InGaAl2AsPSb2 in P1 | DFT-LDA (remark: doubtful: it includes the strain energy of another functional's geometry) | alloy formation enthalpy from the P2 parent compounds InGaAl2P2Sb2 and InGaAl2As2Sb2 0.912 meV per atom